Computed values

Al$_{6}$AsP$_{5}$ [Cm], +2% [001] uniaxial strain, lateral dimensions fixed by DFT (LDA) => calculated energy gap 1.43 eV
Sr2IrPtSi2 [P-4m2], +5.4% shear strain between [100] and [001] by hybrid DFT (HSE06) => calculated energy gap 0.00 eV
NiAgSn$_{2}$ [P2$_{1}$/m], [010] axis strained uniaxially by -1.5% by hybrid DFT (HSE06) => calculated energy gap 0.00 eV
Rb$_{2}$HfClBr$_{5}$ [I4mm] by TASK => calculated energy gap 4.52 eV
Ag$_{6}$GeSO$_{8}$ [I4$_{1}$/amd], ε$_{biax}$ = -1% in the (001) plane by DFT (r2SCAN) => calculated energy gap 0.00 eV
Ca$_{2}$CdPBi [Cmc2$_{1}$] by DFT (PBEsol) (remark: doubtful: the gap is so narrow that the bands may be crossed or inverted) => calculated energy gap 0.03 eV
antiperovskite Ca$_{3}$SnO, [111] axis strained uniaxially by -1.5% by HSE12s (remark: doubtful) => calculated energy gap 0.37 eV
Ta$_{2}$W$_{4}$Mo [R$\bar{3}$m], [0001] axis strained uniaxially by +1.2% by DFT (PBEsol) => calculated energy gap 0.00 eV
Sr$_{2}$ScTaO$_{6}$ [P4/mmm] by PBEsol0 => calculated energy gap 3.28 eV
ScB$_{3}$N$_{4}$ [P$\bar{4}$3m] by DFT (PBEsol) => calculated energy gap 2.79 eV
SrCa$_{3}$Zn$_{2}$N$_{2}$As$_{2}$ [Pm] by DFT (LDA) => calculated energy gap 0.65 eV
CaLaAuZn [F$\bar{4}$3m] by hybrid DFT (HSE06) => calculated energy gap 0.00 eV